Calculated properties

| Compound | Symmetry | System | Method | Remark | Result |
|---|---|---|---|---|---|
| α-gallium oxide | - | antimony atom occupying a gallium lattice site, neutral defect, directionally averaged | r2SCAN + T-matrix and Boltzmann transport | this method missed its lab check | critical defect density n_c for a 10% loss of lattice thermal conductivity (LTC) at 300 K 6e+19 per cm³ |
| zinc-blende GeSi | - | copper interstitial, ordered host, defect in charge state +1, excluding free-carrier scattering | PBEsol (partly with r2SCAN force constants) + T-matrix and Boltzmann transport | the same calculation in r2SCAN missed its lab check on dopants that give free carriers; the real, disordered material conducts heat much less well | critical defect density n_c for a 10% loss of lattice thermal conductivity (LTC) at 300 K 1e+18 per cm³; critical defect density n_c for a 50% loss of lattice thermal conductivity (LTC) at 300 K 4.8e+19 per cm³ |
| 3C-silicon carbide | - | phosphorus atom occupying a silicon lattice site, defects of charge +1, ignoring scattering from mobile carriers | PBEsol (partly with r2SCAN force constants) + T-matrix and Boltzmann transport | the same calculation in r2SCAN missed its lab check on dopants that give free carriers; the defect's scattering is probably a little low | critical defect density n_c for a 10% loss of lattice thermal conductivity (LTC) at 300 K 2.2e+20 per cm³ |
| α-alumina | R-3c | hydrogen atom occupying an oxygen lattice site, charge state -1, off-site H (interstitial–vacancy-like), free-carrier scattering neglected, directionally averaged | r2SCAN + T-matrix and Boltzmann transport | this method missed its lab check on dopants that give free carriers; the defect's scattering is probably a little low | critical defect density n_c for a 10% loss of lattice thermal conductivity (LTC) at 300 K 3e+19 per cm³; critical defect density n_c for a 50% loss of lattice thermal conductivity (LTC) at 300 K 4.6e+20 per cm³ |
| w-aluminum nitride | - | tungsten atom occupying an aluminum lattice site, charge state +3, free-carrier scattering neglected, directionally averaged | PBEsol (partly with r2SCAN force constants) + T-matrix and Boltzmann transport | the same calculation in r2SCAN missed its lab check on dopants that give free carriers; the defect's scattering is probably a little low | critical defect density n_c for a 10% loss of lattice thermal conductivity (LTC) at 300 K 1.4e+18 per cm³; critical defect density n_c for a 50% loss of lattice thermal conductivity (LTC) at 300 K 2.4e+19 per cm³ |
| cubic diamond (carbon) | - | substitutional nitrogen, defects of charge +1, ignoring scattering from mobile carriers | r2SCAN + T-matrix and Boltzmann transport | this method missed its lab check on dopants that give free carriers | critical defect density n_c for a 10% loss of lattice thermal conductivity (LTC) at 300 K 3e+19 per cm³; critical defect density n_c for a 50% loss of lattice thermal conductivity (LTC) at 300 K 8.5e+20 per cm³ |
| zinc-blende gallium arsenide | - | vacancy on the As sublattice, defects of charge +3, ignoring scattering from mobile carriers | r2SCAN + T-matrix and Boltzmann transport | this method missed its lab check on dopants that give free carriers; the defect's scattering is probably a little low; a lower structure may have been missed; this charge state may not be the stable one | critical defect density n_c for a 10% loss of lattice thermal conductivity (LTC) at 300 K 3.6e+18 per cm³; critical defect density n_c for a 50% loss of lattice thermal conductivity (LTC) at 300 K 4.8e+19 per cm³ |
| wurtzite InN | P63mc | F on N's site, charge +2, no free-carrier scattering, averaged over directions | HSE06 (partly with r2SCAN force constants) + T-matrix and Boltzmann transport | the same calculation in r2SCAN missed its lab check on dopants that give free carriers; the defect's scattering is probably a little low | critical defect density n_c for a 10% loss of lattice thermal conductivity (LTC) at 300 K 4.3e+18 per cm³; critical defect density n_c for a 50% loss of lattice thermal conductivity (LTC) at 300 K 6.6e+19 per cm³ |
| ZnInGaO4 (indium gallium zinc oxide) | R3m | phosphorus atom occupying a gallium lattice site, ordered structure, charge state +2, phonon-carrier scattering neglected, directionally averaged | PBEsol (partly with r2SCAN force constants) + T-matrix and Boltzmann transport | the same calculation in r2SCAN missed its lab check on dopants that give free carriers; the defect's scattering is probably a little low; the real, disordered material conducts heat much less well | critical defect density n_c for a 10% loss of lattice thermal conductivity (LTC) at 300 K 6.8e+19 per cm³ |
| wurtzite gallium nitride | - | silver atom occupying a gallium lattice site, charge state -2, free-carrier scattering neglected, directionally averaged | HSE06 (partly with r2SCAN force constants) + T-matrix and Boltzmann transport | the same calculation in r2SCAN missed its lab check on dopants that give free carriers; the defect's scattering is probably a little low | critical defect density n_c for a 10% loss of lattice thermal conductivity (LTC) at 300 K 3.1e+18 per cm³; critical defect density n_c for a 50% loss of lattice thermal conductivity (LTC) at 300 K 5.6e+19 per cm³ |
| cubic boron arsenide | F-43m | hydrogen interstitial, defects of charge -1, ignoring scattering from mobile carriers | HSE06 (partly with r2SCAN force constants) + T-matrix and Boltzmann transport | the same calculation in r2SCAN missed its lab check on dopants that give free carriers; from a small supercell, whose images affect the defect strongly | critical defect density n_c for a 10% loss of lattice thermal conductivity (LTC) at 300 K 7.6e+17 per cm³; critical defect density n_c for a 50% loss of lattice thermal conductivity (LTC) at 300 K 7.8e+18 per cm³ |
| diamond cubic silicon | Fd-3m | substitutional tellurium, defects of charge +2, ignoring scattering from mobile carriers | HSE06 (partly with r2SCAN force constants) + T-matrix and Boltzmann transport | the same calculation in r2SCAN missed its lab check on dopants that give free carriers | critical defect density n_c for a 10% loss of lattice thermal conductivity (LTC) at 300 K 2.8e+18 per cm³; critical defect density n_c for a 50% loss of lattice thermal conductivity (LTC) at 300 K 6.2e+19 per cm³ |